Simulation summary

Compound; System; Functional; Remark; dNN(Ce–O) at q = +4 [angstrom]; Displacement of Ce from the lattice site in charge state +4 [angstrom]; dNN(Ce–O) at q = 0 [angstrom]; Displacement of Ce from the lattice site in charge state 0 [angstrom]; dNN(Ce–O) at q = -1 [angstrom]; Displacement of Ce from the lattice site in charge state -1 [angstrom]
orthorhombic lead zirconate; cerium substituting for zirconium; DD-RSH-CAM; this charge state isn't settled; 2.07; 0.13; 2.12; 0.03; 2.24; 0.09